DFT results

According to PET-OMat-S (machine-learned potential), CdTi2Mo (space group P4/mmm) has a minimum optical phonon frequency ω_min at the Γ point (imaginary modes negative) of 116.0 cm-1.
At the LDA level, BaNi3 (space group R-3m) (+2% [0001] uniaxial strain, lateral dimensions fixed) shows an average DOS within approximately ±0.2 eV of the Fermi level of 0.887 states/eV per atom, a Fermi velocity averaged over the Fermi surface of 2.837 10⁵ m/s, a strain energy of 2.627 meV/atom and a uniaxial normal stress (compression negative) of 2.670 GPa.